At the HSE06 level, tetragonal Ca2 O4 W1 (I4/mmm) (remark: doubtful: it includes the strain energy of another functional's geometry) shows an E_form of -2.44 eV per atom. According to PBEsol, tetragonal Ir2 Ni1 Pt1 (P4/mmm) has an E_form of 0.08 eV per atom. At the PET-OMat-S (machine-learned potential) level, monoclinic Hf1 N6 V1 Zr4 (C2/m) shows an E_form of -1.40 eV per atom. At the PET-OMAD-S (machine-learned potential) level, trigonal Al2 C4 Nb1 Ti5 (P3m1) shows an E_form of -0.81 eV per atom.